r2SCAN predicts that Mn8FeGe7N16 [P2] has a largest atomic moment of 3.78 μB, a magnetisation of 0.13 T, a size of the spin polarisation at Fermi level of 100 % and a lead of parallel spins over the best other order of -343 meV per magnetic atom.
r2SCAN+U predicts that Zn3Ni13O16 [Pm-3n] has a largest atomic moment of 1.67 μB, a magnetisation of 0.00 T and a lead of parallel spins over the best other order of -93 meV per magnetic atom.
r2SCAN+U predicts that Ti2O3 [C2/c] (remark: the magnetic order is undecided) has a largest atomic moment of 0.64 μB and a magnetisation of 0.00 T.
r2SCAN predicts that TcMnB2 [I41md] has a largest atomic moment of 2.67 μB, a magnetisation of 0.00 T, a size of the spin polarisation at Fermi level of 0.00 % and a lead of parallel spins over the best other order of -40 meV per magnetic atom.
r2SCAN+U gives nickel(II) chromate (NiCrO4) [Cmcm] a largest atomic moment of 1.67 μB, a magnetisation of 0.00 T and a lead of parallel spins over the best other order of -6 meV per magnetic atom.
r2SCAN+U gives chromium(III) vanadate (CrVO4) [C2/m] a largest atomic moment of 2.32 μB, a magnetisation of 0.51 T and a lead of parallel spins over the best other order of 1.1 meV per magnetic atom. When CrVO4 (Cmcm) is measured, the ordered moment is 2.1 μB (for Cr, 4.2 K).
r2SCAN predicts that Sr2InIrO6 [C2/m] has a largest atomic moment of 0.82 μB, a magnetisation of 0.00 T and a lead of parallel spins over the best other order of -16 meV per magnetic atom.
r2SCAN predicts that ScTi2B2N2 [P-6m2] (remark: the magnetic order is undecided) has a largest atomic moment of 0.43 μB, a magnetisation of 0.07 T, a size of the spin polarisation at Fermi level of 30 % and a lead of parallel spins over the best other order of 0.0 meV per magnetic atom.